According to r²SCAN, C_i[0] in Ru4Al3B2 [#123] (vs. pure elements, 36 atoms/cell) has a formation energy of 2.76 eV.
According to r²SCAN, H_i[0] in InBi (indium bismuthide) [#87] (In-rich limit, 24-atom supercell) has a formation energy of 0.57 eV.
At the GGA-PBEsol level, V_Au[0] (site 2 of 2) in Pd12Au3Bi [#123] (vs. pure elements, 32 atoms/cell) shows a formation energy of 1.73 eV.
According to GGA-PBEsol, a neutral H interstitial in Hf4NbN4 [I4/m] (36-atom cell, from the pure elements) has a formation energy of -0.68 eV.
According to r²SCAN, a neutral Te vacancy (site 2 of 2) in Pb3SSeTe [P3m1] (36-atom cell, from the pure elements) has a formation energy of 2.13 eV.
According to GGA-PBEsol, Al_V[0] (3-fold site) in V3AlC2 [#194] (vs. pure elements, 48 atoms/cell) has a formation energy of 1.69 eV.
At the r²SCAN level, V_Sn[0] in HfSn2SiO8 [#71] (vs. pure elements, 24 atoms/cell) shows a formation energy of 11.37 eV.
According to r²SCAN, V_Zn[0] in TaRhCoZn [#216] (vs. pure elements, 32 atoms/cell) has a formation energy of 2.49 eV.
According to r2SCAN+rVV10, In_Sb[0] (site 4 of 6) in In2GaSb3 [#156] (vs. pure elements, 36 atoms/cell) (remark: doubtful) has a formation energy of 1.44 eV.
According to r2SCAN+SOC, Sr_Ba[0] in Ba2SrAg6 [#162] (vs. pure elements, 27 atoms/cell) (remark: doubtful: it includes the strain energy of another functional's geometry) has a formation energy of 0.05 eV.
According to GGA-PBEsol, a neutral N vacancy (4-fold site) in Zr3N4 [R-3m] (28-atom cell, N-rich) has a formation energy of 2.10 eV.
According to GGA-PBEsol, V_Na[0] in NaMnO4 (sodium permanganate) [#14] (vs. pure elements, 24 atoms/cell) has a formation energy of 5.37 eV.
According to r²SCAN, As_P[0] in Ga3PAs2 [#20] (vs. pure elements, 24 atoms/cell) has a formation energy of 0.14 eV.
According to PET-OMAD-S (machine-learned potential), Pd_Te[0] (site 3 of 3) in PdTa2Te6 [#12] (vs. pure elements, 27 atoms/cell) (remark: doubtful: it includes the strain energy of another functional's geometry) has a formation energy of 1.18 eV.
At the r2SCAN+rVV10 level, a neutral Ni-on-Cu antisite (next to 12 Cu, 1 La and 1 Ni) in LaNiCu11 [P-1] (26-atom cell, from the pure elements) (remark: doubtful: it includes the strain energy of another functional's geometry) shows a formation energy of 0.10 eV.
At the GGA-PBEsol level, a neutral Kr interstitial in orthorhombic CsPbCl3 [Pnma] (40-atom cell, from the pure elements) shows a formation energy of 0.68 eV.